DFT results

Q: What does GGA-PBEsol give for neutral antisite lanthanum on the bismuth sublattice in LaBi2O4Cl (P4/mmm) (32-atom cell, μi = μi(pure element))?
A: The formation enthalpy is -5.5 eV.

Q: What does PET-MAD-S 1.6 (machine-learned potential) give for a neutral nitrogen vacancy defect (site 3 of 3) in Nb2W2CN3 (Pm) (24-atom cell, μi = μi(pure element))?
A: The formation enthalpy is 2.0 eV.

Q: What does PET-MAD-S 1.6 (machine-learned potential) give for neutral antisite molybdenum on the silver sublattice in Mo3Ag (P2/m) (24-atom host supercell, Mo-rich regime)?
A: The formation enthalpy is 0.5 eV.

Task: estimate the GGA-PBE result for a neutral aluminum vacancy defect (next to 10 Al and 2 Ni) in nickel trialuminide (Cmmm) (32-atom host supercell, Ni-rich regime) (remark: doubtful).
Answer: formation enthalpy 0.2 eV

Task: estimate the r²SCAN result for a neutral N vacancy (next to 1 In, 4 Sc and 1 Y) in YSc6InN8 (Cmmm) (32-atom cell, from the pure elements) (remark: doubtful: it includes the strain energy of another functional's geometry).
Answer: formation enthalpy 3.2 eV

Task: estimate the RPBE result for a neutral H interstitial in Li2TaNbO6 (R3) (40-atom cell, from the pure elements) (remark: doubtful: it includes the strain energy of another functional's geometry).
Answer: formation enthalpy 1.3 eV

Task: estimate the revPBE result for a neutral P-on-Sb antisite in InGaPSb (R3m) (28-atom cell, from the pure elements) (remark: doubtful: it includes the strain energy of another functional's geometry).
Answer: formation enthalpy -0.8 eV

Task: estimate the PET-OMat-S+D3(BJ) (machine-learned potential) result for a neutral lead vacancy defect in hunchunite (Au2Pb) (24-atom host supercell, Pb-rich regime).
Answer: formation enthalpy 1.1 eV

Q: What does PBE+D3 give for a neutral As-on-In antisite in CuPt-ordered InGaAs2 (R3m) (28-atom cell, from the pure elements) (remark: doubtful: it includes the strain energy of another functional's geometry)?
A: The formation enthalpy is 1.2 eV.

Task: estimate the PET-OMat-S (machine-learned potential) result for a neutral tellurium vacancy defect in MoSeTe (P-6m2) (24-atom cell, μi = μi(pure element)) (remark: doubtful: it includes the strain energy of another functional's geometry).
Answer: formation enthalpy 2.3 eV

Q: What does GGA-PBEsol give for a neutral Mn-on-Te antisite in Mn3SeTe2 (P-3m1) (24-atom cell, from the pure elements) (remark: doubtful)?
A: The formation enthalpy is 2.1 eV.

Task: estimate the r²SCAN result for a neutral Te vacancy (site 5 of 5) in W2Mo2Se3Te5 (P3m1) (36-atom cell, from the pure elements) (remark: doubtful: it includes the strain energy of another functional's geometry).
Answer: formation enthalpy 2.2 eV